crystal; symmetry; theory; remark; V/N [Å³/atom]
MgRhN; P4/mmm; HSEsol; -; 12
HfFe2Pd9; P-3m1; PBEsol; not the ground state; 15
KBaHgSb; F-43m; PBEsol; -; 34
KIrS2; P-3m1; r²SCAN; -; 20